Calculations on the aqueous oxidation of the Ge-Ge bond of GeH3-GeH3 (a cluster model of germanium) by H2SO5 (3 extra explicit H2O, preassociated etchant at 1 mol/L, concerted oxidation) with ωB97M-V/SMD//B3LYP-D4 (remark: this method missed its lab check; B3LYP-D4 and ωB97M-V disagree, so the saddle may be misplaced; probably too high, as this functional overestimates saddles with a long O-O bond; ωB97M-V's barriers for Ge and SiGe are far above those from measured etch rates) yield a ΔG‡ component at 25 °C from the electronic energy in vacuum of 106.3 kJ mol⁻¹, a continuum solvation contribution to the Gibbs energy of activation at 25 °C of 6.4 kJ mol⁻¹, a zero-point component ΔE_ZPE of the Gibbs activation energy at 25 °C of -4.3 kJ mol⁻¹, a thermal enthalpy contribution to ΔG‡ at 25 °C of 2.7 kJ mol⁻¹ and a −TΔ‡S (25 °C) of 42.2 kJ mol⁻¹. With ωB97M-V/SMD//B3LYP-D4, we obtain for the aqueous cleavage of the Si-C bond of Si(OH)3-CH3 (a cluster model of a low-k organosilicate) by water (1 further explicit water, in pure water, direct path with no adduct) (remark: this method missed its lab check) a ΔG‡ component at 25 °C from the electronic energy in vacuum of 150.7 kJ mol⁻¹, a continuum solvation contribution to the Gibbs energy of activation at 25 °C of 19.0 kJ mol⁻¹, a zero-point component ΔE_ZPE of the Gibbs activation energy at 25 °C of -0.9 kJ mol⁻¹, a thermal enthalpy contribution to ΔG‡ at 25 °C of -3.2 kJ mol⁻¹ and a −TΔ‡S (25 °C) of 40.7 kJ mol⁻¹. With ωB97M-V/SMD//B3LYP-D4, we obtain for the Si–Si bond-breaking reaction between HF2⁻ and Si(SiH3)(SnH3)(OH)-SiH3, a cluster model for SiGeSn, in water (3 additional explicit water molecules, 1 M etchant, associative mechanism) (remark: this method missed its lab check) a ΔG‡ component at 25 °C from the electronic energy in vacuum of -58.7 kJ mol⁻¹, a continuum solvation contribution to the Gibbs energy of activation at 25 °C of 71.2 kJ mol⁻¹, a zero-point component ΔE_ZPE of the Gibbs activation energy at 25 °C of -1.0 kJ mol⁻¹, a thermal enthalpy contribution to ΔG‡ at 25 °C of -2.8 kJ mol⁻¹ and a −TΔ‡S (25 °C) of 61.4 kJ mol⁻¹. With ωB97M-V/SMD//B3LYP-D4, we obtain for the Si-H bond of Si(SiH3)(OH)2-H, a cluster model of Si, cleaved in water by HF2⁻ with NH4⁺ (1 M pre-complexed etchant, +3 explicit H2O, associative route) (remark: this method missed its lab check) a ΔG‡ component at 25 °C from the electronic energy in vacuum of -10.9 kJ mol⁻¹, a continuum solvation contribution to the Gibbs energy of activation at 25 °C of 14.8 kJ mol⁻¹, a zero-point component ΔE_ZPE of the Gibbs activation energy at 25 °C of 5.3 kJ mol⁻¹, a thermal enthalpy contribution to ΔG‡ at 25 °C of -4.3 kJ mol⁻¹ and a −TΔ‡S (25 °C) of 60.6 kJ mol⁻¹. Calculations on Si–O bond cleavage in SiF3-OSi(OH)3 (a cluster model of SiO2) by OH⁻ in aqueous solution (4 additional explicit water molecules, 1 M etchant, associative mechanism) with ωB97M-V/SMD//B3LYP-D4 (remark: this method missed its lab check) yield a ΔG‡ component at 25 °C from the electronic energy in vacuum of 119.8 kJ mol⁻¹, a continuum solvation contribution to the Gibbs energy of activation at 25 °C of -52.7 kJ mol⁻¹, a zero-point component ΔE_ZPE of the Gibbs activation energy at 25 °C of -9.7 kJ mol⁻¹, a thermal enthalpy contribution to ΔG‡ at 25 °C of -6.1 kJ mol⁻¹ and a −TΔ‡S (25 °C) of 14.5 kJ mol⁻¹. Calculations on H2PO4⁻-promoted Si–O bond hydrolysis of the SiO2 cluster model Si(OSiH3)3-OH in water (3 additional explicit water molecules, 1 M etchant, associative mechanism) with ωB97M-V/SMD//B3LYP-D4 (remark: this method missed its lab check) yield a ΔG‡ component at 25 °C from the electronic energy in vacuum of -97.3 kJ mol⁻¹, a continuum solvation contribution to the Gibbs energy of activation at 25 °C of 85.2 kJ mol⁻¹, a zero-point component ΔE_ZPE of the Gibbs activation energy at 25 °C of 3.7 kJ mol⁻¹, a thermal enthalpy contribution to ΔG‡ at 25 °C of -5.2 kJ mol⁻¹ and a −TΔ‡S (25 °C) of 69.7 kJ mol⁻¹. With ωB97M-V/SMD//B3LYP-D4, we obtain for the reaction of H3PO4(aq) with the low-k SiOCH model cluster Si(OSiH3)(OH)2-CH3 that cleaves the Si–C bond (microsolvated by 3 additional H2O, c(etchant) = 1 mol/L, direct path without an adduct) (remark: this method missed its lab check; a lower path may exist) a ΔG‡ component at 25 °C from the electronic energy in vacuum of 41.8 kJ mol⁻¹, a continuum solvation contribution to the Gibbs energy of activation at 25 °C of 75.8 kJ mol⁻¹, a zero-point component ΔE_ZPE of the Gibbs activation energy at 25 °C of 2.2 kJ mol⁻¹, a thermal enthalpy contribution to ΔG‡ at 25 °C of -4.2 kJ mol⁻¹ and a −TΔ‡S (25 °C) of 64.7 kJ mol⁻¹. Calculations on the oxidative attack of Br2 on the In–P bond of the InCl2(H2O)–PH2 cluster model of InP in water (multistep oxidation in 1 M etchant with 3 extra explicit solvent waters) with ωB97M-V/SMD//B3LYP-D4 (remark: this method missed its lab check; rough, as its top isn't a saddle; the metal has fewer neighbors than in many solids, so may react far more easily than its film; the metal may hold too few waters; ωB97M-V's barriers on metals are below measured ones) yield a ΔG‡ component at 25 °C from the electronic energy in vacuum of -93.2 kJ mol⁻¹, a continuum solvation contribution to the Gibbs energy of activation at 25 °C of 44.1 kJ mol⁻¹ and a thermal enthalpy contribution to ΔG‡ at 25 °C of -1.4 kJ mol⁻¹. With ωB97M-V/SMD//B3LYP-D4, we obtain for the aqueous cleavage of the Si-N bond of SiF3-NHSiH3 (a cluster model of silicon nitride) by HF (2 further explicit waters, etchant at 1 mol/L, associative path) (remark: this method missed its lab check; rough, as its top isn't a saddle; ωB97M-V's Si-N barriers are far below those from measured etch rates) a ΔG‡ component at 25 °C from the electronic energy in vacuum of 50.6 kJ mol⁻¹, a continuum solvation contribution to the Gibbs energy of activation at 25 °C of 15.7 kJ mol⁻¹, a zero-point component ΔE_ZPE of the Gibbs activation energy at 25 °C of -14.5 kJ mol⁻¹, a thermal enthalpy contribution to ΔG‡ at 25 °C of 3.2 kJ mol⁻¹ and a −TΔ‡S (25 °C) of -9.1 kJ mol⁻¹. Calculations on the aqueous cleavage of the Si-O bond of Si(CH2OH)(OH)2-OSiH3 (a cluster model of a low-k film or a silane's monolayer) by H3PO4 (3 further explicit waters, etchant at 1 mol/L, associative path) with ωB97M-V/SMD//B3LYP-D4 (remark: this method missed its lab check) yield a ΔG‡ component at 25 °C from the electronic energy in vacuum of -105.4 kJ mol⁻¹, a continuum solvation contribution to the Gibbs energy of activation at 25 °C of 93.1 kJ mol⁻¹, a zero-point component ΔE_ZPE of the Gibbs activation energy at 25 °C of 10.7 kJ mol⁻¹, a thermal enthalpy contribution to ΔG‡ at 25 °C of -8.4 kJ mol⁻¹ and a −TΔ‡S (25 °C) of 74.3 kJ mol⁻¹. Calculations on the aqueous cleavage of the Si-O bond of Si(CH3)(OH)2-OSiH3 (a cluster model of a low-k organosilicate) by OH⁻ (no further explicit waters, etchant at 1 mol/L, associative path) with ωB97M-V/SMD//B3LYP-D4 (remark: this method missed its lab check; with so few waters the barrier may be far off) yield a ΔG‡ component at 25 °C from the electronic energy in vacuum of 28.9 kJ mol⁻¹, a continuum solvation contribution to the Gibbs energy of activation at 25 °C of 22.3 kJ mol⁻¹, a zero-point component ΔE_ZPE of the Gibbs activation energy at 25 °C of 0.1 kJ mol⁻¹, a thermal enthalpy contribution to ΔG‡ at 25 °C of -3.1 kJ mol⁻¹ and a −TΔ‡S (25 °C) of 8.1 kJ mol⁻¹. Calculations on the splitting of the Si–Br bond in Si(SiH3)3–Br (a cluster mimicking Si after halogen-based etching) on reaction with HF under aqueous conditions (3 additional explicit water molecules, 1 M etchant, associative mechanism) with ωB97M-V/SMD//B3LYP-D4 (remark: this method missed its lab check) yield a ΔG‡ component at 25 °C from the electronic energy in vacuum of 6.4 kJ mol⁻¹, a continuum solvation contribution to the Gibbs energy of activation at 25 °C of -24.2 kJ mol⁻¹, a zero-point component ΔE_ZPE of the Gibbs activation energy at 25 °C of -1.0 kJ mol⁻¹, a thermal enthalpy contribution to ΔG‡ at 25 °C of 2.3 kJ mol⁻¹ and a −TΔ‡S (25 °C) of 46.1 kJ mol⁻¹. With ωB97M-V/SMD//B3LYP-D4, we obtain for the Ge–Ge bond-breaking reaction of NH4⁺/HF2⁻ with GeH2(OH)-GeH3, a cluster model for germanium, in water (3 extra explicit H2O, [preassociated etchant] = 1 M, direct route, no adduct) (remark: this method missed its lab check; ωB97M-V's barriers for Ge and SiGe are far above those from measured etch rates) a ΔG‡ component at 25 °C from the electronic energy in vacuum of 70.5 kJ mol⁻¹, a continuum solvation contribution to the Gibbs energy of activation at 25 °C of 6.9 kJ mol⁻¹, a zero-point component ΔE_ZPE of the Gibbs activation energy at 25 °C of 4.1 kJ mol⁻¹, a thermal enthalpy contribution to ΔG‡ at 25 °C of 0.2 kJ mol⁻¹ and a −TΔ‡S (25 °C) of 49.6 kJ mol⁻¹. With ωB97M-V/SMD//B3LYP-D4, we obtain for the aqueous cleavage of the Al-N bond of Al(OH)2(H2O)-NH2 (a cluster model of AlN) by HCl (3 further explicit waters, etchant at 1 mol/L, its parts already together, a path on which the metal first binds the new group) (remark: this method missed its lab check; the metal has fewer neighbors than in many solids, so may react far more easily than its film; the metal may hold too few waters; ωB97M-V's barriers on metals are below measured ones) a ΔG‡ component at 25 °C from the electronic energy in vacuum of -0.8 kJ mol⁻¹, a continuum solvation contribution to the Gibbs energy of activation at 25 °C of 57.9 kJ mol⁻¹, a zero-point component ΔE_ZPE of the Gibbs activation energy at 25 °C of -10.9 kJ mol⁻¹, a thermal enthalpy contribution to ΔG‡ at 25 °C of 2.4 kJ mol⁻¹ and a −TΔ‡S (25 °C) of -5.1 kJ mol⁻¹. With ωB97M-V/SMD//B3LYP-D4, we obtain for the aqueous cleavage of the Hf-O bond of Hf(OH)3-OY(OH)2(H2O) (a cluster model of doped or mixed HfO2) by water (3 further explicit waters, in pure water, hydrolysis) (remark: this method missed its lab check; the metal has fewer neighbors than in many solids, so may react far more easily than its film; the metal may hold too few waters; ωB97M-V's barriers on metals are below measured ones; forms with a further bridge, which can be much lower, were left out) a ΔG‡ component at 25 °C from the electronic energy in vacuum of 90.2 kJ mol⁻¹, a continuum solvation contribution to the Gibbs energy of activation at 25 °C of -43.5 kJ mol⁻¹, a zero-point component ΔE_ZPE of the Gibbs activation energy at 25 °C of -3.0 kJ mol⁻¹, a thermal enthalpy contribution to ΔG‡ at 25 °C of 1.8 kJ mol⁻¹ and a −TΔ‡S (25 °C) of -3.4 kJ mol⁻¹. Calculations on the aqueous oxidation of the Si-Ge bond of Si(OH)F2-GeH3 (a cluster model of SiGe) by H2O2 (3 further explicit waters, etchant at 1 mol/L, multistep oxidation) with ωB97M-V/SMD//B3LYP-D4 (remark: this method missed its lab check; ωB97M-V's barriers for Ge and SiGe are far above those from measured etch rates) yield a ΔG‡ component at 25 °C from the electronic energy in vacuum of -6.6 kJ mol⁻¹, a continuum solvation contribution to the Gibbs energy of activation at 25 °C of 15.9 kJ mol⁻¹, a zero-point component ΔE_ZPE of the Gibbs activation energy at 25 °C of 3.6 kJ mol⁻¹, a thermal enthalpy contribution to ΔG‡ at 25 °C of -3.3 kJ mol⁻¹ and a −TΔ‡S (25 °C) of 60.0 kJ mol⁻¹.